sodium ferrate(VI) (Cmcm, No. 63), spins alternating (001) planes
functional: HSE06
magnetic moment per atom: 0.0 μB per atom

Fe₄MnNi₁₁ (Cm, No. 8)
functional: r²SCAN
magnetic moment per atom: 1.5 μB per atom

CaCu5-type lanthanum pentanickel (P6/mmm, No. 191)
functional: MS2
magnetic moment per atom: 0.3 μB per atom

Fe2Mn (I4/mmm), -4.5% uniaxial strain along [110], other dimensions held
functional: PBEsol
remark: doubtful
magnetic moment per atom: 0.6 μB per atom

CoFe₂Ni (P4/mmm, No. 123)
functional: LDA
magnetic moment per atom: 1.7 μB per atom

tetrairon mononitride (Pm3̄m, No. 221)
functional: vdW-DF-C09
magnetic moment per atom: 1.7 μB per atom
measured: saturation moment per atom 1.74 μB (γ' perovskite-type, powder, 80 K, saturation magnetization)

Cu2Zn3O5 (R3m)
functional: PBEsol+D3(BJ)
magnetic moment per atom: 0.0 μB per atom

Mn₂P₂S₃Se₃ (R3, No. 146)
functional: LDA
magnetic moment per atom: 0.0 μB per atom

FeO₄Y₂ (I4/mmm, No. 139), at 4 GPa
functional: PBE
magnetic moment per atom: 0.4 μB per atom

Sc2MnFeO6 (R3)
functional: PBE
magnetic moment per atom: 0.1 μB per atom

Fe₃Ga (P6₃/mmc, No. 194), on the lattice of Ru3Ga
functional: PBE
magnetic moment per atom: 1.8 μB per atom

Fe₅Si₃ (P6₃/mcm, No. 193)
functional: r²SCAN
magnetic moment per atom: 1.2 μB per atom
measured: saturation moment per atom 0.606 μB (D8_8 (Mn5Si3 type), 0 K)

MnSb₂Si (P3m1, No. 156), +3% biaxial strain in the (0001) plane
functional: PBE
magnetic moment per atom: 0.9 μB per atom

Ba2FeTaO6 (P4/mmm), at 12 GPa
functional: PBE+U
magnetic moment per atom: 0.5 μB per atom

CaCo₂O₅Sr (Pmmm, No. 47)
functional: LDA+U
magnetic moment per atom: 0.6 μB per atom

HfO₄V (I4̄m2, No. 119), on the lattice of TiVO4
functional: PBEsol
magnetic moment per atom: 0.1 μB per atom